According to rev-vdW-DF2, Ge₄SSe₂Te (space group Pm) has a volume of 24 Å³/atom. At the PBE level, Ba₃Zr₂O₇ (space group I4/mmm) shows a formation energy of -3.2 eV/atom. At the rev-vdW-DF2 level, TiMo₂ReTe₈ (space group P6̄m2) (external pressure of 3 GPa) shows a volume of 24 Å³/atom. At the PBE level, Sn₈S₃Se₃Te₂ (space group Pm) (+1.5% [100] uniaxial strain) (remark: doubtful: the k-points may have missed a band edge, or a crossing of bands) shows a calculated band gap of 0.4 eV. According to PBE, Si₄Ge₃Sn (space group Cm) (+0.8% [010] uniaxial strain) has a lattice constant a of 13.41 Å, a lattice constant b of 4.069 Å, a lattice constant c of 7.000 Å, a density of 3.966 g/cm³, a mean distance to the nearest neighbour of 2.435 Å and a shortest distance from Ge to its first shell of neighbours of 2.398 Å. According to r2SCAN, Ta₂NbCo₉ (space group P3̄m1) (external pressure of 10 GPa) has a volume of 11 Å³/atom. At the PET-OMAD-S (machine-learned potential) level, Ta₂O₅ (space group Pmmn) (+1.5% strain along [010], no Poisson relaxation) (remark: doubtful) shows an energy relative to the unstrained cell of 3.512 meV/atom and a uniaxial stress, positive in tension of 5.381 GPa. At the PBE level, IrAl (space group Pnma) (constrained to the IrSi lattice) shows a density of states within about 0.2 eV of the Fermi level of 0.480 states/eV per atom. According to PBEsol, PbAs₂O₆ (space group P3̄1m) has a shear modulus (Hill average) of 58.61 GPa, a Young's modulus (Hill average) of 152.0 GPa, an elastic constant C11 of 272.0 GPa, an elastic constant C12 of 113.2 GPa and an elastic constant C13 of 67.23 GPa. According to PET-MAD-S 1.6 (machine-learned potential), YGaAlN₃ (space group Imm2) has a volume of 11 Å³/atom. At the r2SCAN level, Ti2PtPdSi2 (space group Pmn21) (+1% biaxial strain in the (100) plane) shows a longest distance from Si to its first shell of neighbours of 2.771 Å and a strain normal to the (100) plane of -0.958 %. According to PBE, Cd₄Zn₃Se₇ (space group Imm2) has a density of 5.264 g/cm³, a mean distance to the nearest neighbour of 2.562 Å, a lattice constant a of 4.231 Å, a lattice constant b of 29.94 Å, a lattice constant c of 5.970 Å and a mean distance from the Se site to its 4 nearest neighbours of 2.602 Å. According to PBEsol, ScInAl₂N₄ (space group I4̄) (under biaxial strain of -3% in the (001) plane) has a strain normal to the (001) plane of 3.959 %. At the PBE level, NbV₂MoSe₆ (space group R3) (remark: doubtful: it includes the strain energy of another functional's geometry) shows a formation energy of -0.5 eV/atom. According to PBEsol, a 2D sheet of CoCrCl₆ (uniaxial Δa/a_0 = +1%, with a the shortest lattice vector) has a net magnetic moment of 0.4 μB/atom. At the PBE level, Ni₂GeSi (space group Pmn2₁) (under biaxial strain of +3% in the (001) plane) (remark: doubtful) shows an energy relative to the unstrained cell of 14.46 meV/atom.